* film of cubic SrSe(100) on chalcopyrite AgGaTe2(110): r2SCAN+rVV10 with HSE06 band edges band offset VBM(SrSe) − VBM(AgGaTe2) -1.25 eV, band offset CBM(SrSe) − CBM(AgGaTe2) 0.630 eV
* film of hexagonal MgTe(11-20) on orthorhombic La3TaO7(100): r2SCAN+rVV10 with HSE06 band edges band offset VBM(MgTe) − VBM(La3TaO7) 1.41 eV, band offset CBM(MgTe) − CBM(La3TaO7) -0.406 eV
* F-43m ErNiSb(110) on I-42d ZnSiAs2(110): r2SCAN+rVV10 with HSE06 band edges (remark: 4f levels left out) band offset VBM(ErNiSb) − VBM(ZnSiAs2) 0.337 eV, band offset CBM(ErNiSb) − CBM(ZnSiAs2) -0.959 eV
* film of cubic AlP(110) on hexagonal ZnO(10-10), coincidence cell 2: r2SCAN+rVV10 with HSE06 band edges band offset VBM(AlP) − VBM(ZnO) 1.23 eV, band offset CBM(AlP) − CBM(ZnO) 0.970 eV
* film of cubic LiBr(100) on cubic Cu3TaS4(100): r2SCAN+rVV10 with HSE06 band edges band offset VBM(LiBr) − VBM(Cu3TaS4) -1.31 eV, band offset CBM(LiBr) − CBM(Cu3TaS4) 1.98 eV
* film of SiO2(001) [P41212] on ferroelectric orthorhombic HfO2(100): r2SCAN+rVV10 with HSE06 band edges band offset VBM(SiO2) − VBM(HfO2) -0.913 eV, band offset CBM(SiO2) − CBM(HfO2) 0.602 eV
* Pm-3m SrTiO3(110) on Fm-3m Ba2MgWO6(110), fit 2: r2SCAN+rVV10 with HSE06 band edges band offset VBM(SrTiO3) − VBM(Ba2MgWO6) 0.495 eV, band offset CBM(SrTiO3) − CBM(Ba2MgWO6) -0.458 eV
* Fm-3m MnS(100) on Pnna GeAsSe(001): r2SCAN+rVV10 with HSE06 band edges band offset VBM(MnS) − VBM(GeAsSe) 1.08 eV, band offset CBM(MnS) − CBM(GeAsSe) 1.62 eV
* Fm-3m KH(100) on I41/a SrZnF4(001): r2SCAN+rVV10 with HSE06 band edges band offset VBM(KH) − VBM(SrZnF4) 4.39 eV, band offset CBM(KH) − CBM(SrZnF4) 1.24 eV
* film of SiO2(100) [P41212] on orthorhombic La3TaO7(110): r2SCAN+rVV10 with HSE06 band edges band offset VBM(SiO2) − VBM(La3TaO7) -1.78 eV, band offset CBM(SiO2) − CBM(La3TaO7) 0.848 eV
* Pnma SrHfO3(001) on F-43m InP(110): r2SCAN+rVV10 with HSE06 band edges band offset VBM(SrHfO3) − VBM(InP) -3.19 eV, band offset CBM(SrHfO3) − CBM(InP) 1.17 eV
* Fm-3m NaCl(100) on P-4m2 AlInAs2(001) [zincblende (100)]: r2SCAN+rVV10 with HSE06 band edges band offset VBM(NaCl) − VBM(AlInAs2) -3.42 eV, band offset CBM(NaCl) − CBM(AlInAs2) 1.87 eV